{"formula": "BaCu₆O₈Sr", "sg": "Immm, no. 71", "xc": "PBEsol", "remark": "doubtful", "volume per atom [Å3/atom]": 13.9}
{"formula": "CsSrBi", "sg": "P4/nmm", "xc": "MACE-MPA-0+D3(BJ) (machine-learned potential)", "elastic stiffness c44 [GPa]": 5.13, "Voigt-Reuss-Hill Poisson ratio ν_VRH": 0.313, "polycrystalline longitudinal elastic wave velocity vl [km/s]": 2.214, "aggregate shear-wave velocity VS [km/s]": 1.156, "Debye temperature derived from elastic moduli [K]": 106.8}
{"formula": "GaGe₃Ni₄Sc₂", "sg": "P-4m2, no. 115", "case": "Zn incorporated on the Ga sublattice, 1 of 4 replaced", "xc": "rev-vdW-DF2", "electronic DOS in a window of about ±0.4 eV centered on the Fermi energy [states/eV per atom]": 0.633}
{"formula": "FeO₄S", "sg": "Pmn2₁, no. 31", "xc": "PBEsol", "remark": "not the ground state; doubtful", "theoretical maximum gap around the Fermi energy [eV]": 1.088}
{"formula": "Mo7Ag", "sg": "P4/mmm", "case": "neutral B interstitial, 32-atom cell", "xc": "PBEsol", "electronic DOS in a window of about ±0.4 eV centered on the Fermi energy [states/eV per atom]": 0.790}
{"formula": "MgSe₂Sr", "sg": "R-3m, no. 166", "xc": "r2SCAN", "unit-cell parameter a [Å]": 4.154, "c-axis lattice parameter [Å]": 20.38}
{"formula": "CdS₂Zn (010)", "sg": "Cm, no. 8", "case": "9.8 Å thick film", "xc": "PBEsol+D3", "remark": "doubtful: it includes the strain energy of another functional's geometry", "surface formation energy [J m⁻²]": 0.70}
{"formula": "Sc4ZrRh5", "sg": "P4/mmm", "case": "(110) surface, 4.5 Å film", "xc": "HSE06", "theoretical energy band gap [eV]": 0.00}
{"formula": "PbCd2SeTe2", "sg": "Cm", "case": "(010) surface, 6.8 Å film", "xc": "PBEsol", "conduction band minimum below the vacuum level [eV]": 3.79}
{"formula": "Ge₂HfTiV₂", "sg": "I4mm, no. 107", "case": "Nb incorporated on the vanadium sublattice, 1 of 10 replaced", "xc": "r2SCAN", "unit-cell parameter a [Å]": 3.668, "c-axis lattice parameter [Å]": 14.22, "mean dopant–neighbour distance over the 8 closest atoms [Å]": 2.676, "per-atom volume change ΔV/V0 [%]": 1.186}
{"formula": "Gd2Ti2O7", "sg": "Fd-3m", "case": "V substituting for Ti, 1 in 8", "xc": "HSE06", "remark": "doubtful: it includes the strain energy of another functional's geometry", "substitution energy E_sub [eV]": 1.96}
{"formula": "HNbS₂", "sg": "R3m, no. 160", "case": "ultrathin sheet, 1 monolayer", "xc": "r2SCAN+D3(BJ)", "valence band maximum below the vacuum level [eV]": 6.94}
{"formula": "Pb₃S₂Se (010)", "sg": "P2₁/m, no. 11", "case": "12.0 Å thick film", "xc": "HSE06", "theoretical energy band gap [eV]": 1.83}
{"formula": "MoN₆TaW₄", "sg": "P3m1, no. 156", "case": "neutral W-site vacancy (site 4 of 4), 48-site supercell, all Δμ = 0 relative to the elemental phases", "xc": "HSE06", "remark": "doubtful: it includes the strain energy of another functional's geometry", "E_f [eV]": 0.40}
{"formula": "ScTiNi4Al2", "sg": "P4/mmm", "xc": "r2SCAN+SOC", "electronic DOS in a window of about ±0.4 eV centered on the Fermi energy [states/eV per atom]": 0.644}
{"formula": "F₃Li₂Rb (100)", "sg": "I4/mmm, no. 139", "case": "3.9 Å thick film", "xc": "GW (G0W0@r2SCAN)", "remark": "doubtful", "theoretical energy band gap [eV]": 9.97}
{"formula": "HfO₂", "sg": "P4₂/nmc, no. 137", "case": "W incorporated on the Hf sublattice, 1 of 16 replaced", "xc": "r2SCAN", "remark": "doubtful: two programs disagree under PBEsol", "maximum atom-resolved spin moment [Bohr magnetons]": 1.118}
{"formula": "TiSiC2", "sg": "P3m1", "case": "(11-20) surface, 8.1 Å film", "xc": "PBEsol", "surface formation energy [J m⁻²]": 2.07}
{"formula": "Cu₂GeS₂Se₂Zn (010)", "sg": "Pmn2₁, no. 31", "case": "13.2 Å thick film", "xc": "HSE12s", "conduction band minimum below the vacuum level [eV]": 3.83}
{"formula": "Ir₆Ta₇", "sg": "R-3m, no. 166", "case": "W incorporated on the Ta sublattice (15-fold site), 1 of 28 replaced", "xc": "r2SCAN", "electronic DOS in a window of about ±0.4 eV centered on the Fermi energy [states/eV per atom]": 0.766}
{"formula": "MoIr3", "sg": "P63/mmc", "xc": "LDA", "remark": "doubtful: it includes the strain energy of another functional's geometry", "heat of formation [eV per atom]": -0.36}
{"formula": "AsCu₆SbSe₈", "sg": "Amm2, no. 38", "xc": "HSE06", "electronic DOS in a window of about ±0.4 eV centered on the Fermi energy [states/eV per atom]": 0.335}
{"formula": "SrCa2PbTe4", "sg": "P2/m", "case": "Bi substituting for Te (next to 3 Ca, 1 Pb and 2 Sr), 1 in 16", "xc": "HSE06", "remark": "doubtful: the k-mesh, or the interpolation on it, may be too coarse", "theoretical maximum gap around the Fermi energy [eV]": 1.644, "theoretical energy of the lowest unoccupied state relative to the highest occupied state [eV]": 0.000, "maximum atom-resolved spin moment [Bohr magnetons]": 0.320}
{"formula": "C₄CuN₃", "sg": "Ima2, no. 46", "xc": "HSE06+D3", "volume per atom [Å3/atom]": 14.7}
{"formula": "YScAlInN4", "sg": "Cm", "case": "C substituting for N (next to 2 Al, 1 In, 1 Sc and 2 Y), 1 in 16", "xc": "r2SCAN", "total magnetization of the cell [Bohr magnetons]": 0.999, "maximum atom-resolved spin moment [Bohr magnetons]": 0.299}
{"formula": "Pb₅SSe₄ (110)", "sg": "I4/m, no. 87", "case": "13.6 Å thick film", "xc": "WC", "valence band maximum below the vacuum level [eV]": 4.70}
{"formula": "Cd₃Hg₂S₃Se₂", "sg": "C2, no. 5", "xc": "Stillinger-Weber (force field)", "compression modulus [GPa]": 60}
{"formula": "STeZn₂", "sg": "Cm, no. 8", "xc": "HSE06", "unit-cell parameter a [Å]": 7.090, "b lattice parameter [Å]": 4.093, "c-axis lattice parameter [Å]": 20.27}
{"formula": "Cl₄Cu₂KLi (001)", "sg": "I222, no. 23", "case": "4.0 Å thick film", "xc": "PBEsol", "surface formation energy [J m⁻²]": 0.10}
{"formula": "Na₃NbSe₄ (001)", "sg": "I-43m, no. 217", "case": "14.7 Å thick film", "xc": "PBEsol", "theoretical energy band gap [eV]": 1.33}
{"formula": "HNZr (110)", "sg": "F-43m, no. 216", "case": "7.0 Å thick film", "xc": "r2SCAN+SOC", "conduction band minimum below the vacuum level [eV]": 2.53}
{"formula": "ClI₂Zr", "sg": "Amm2, no. 38", "xc": "r2SCANh", "remark": "doubtful", "theoretical maximum gap around the Fermi energy [eV]": 0.945}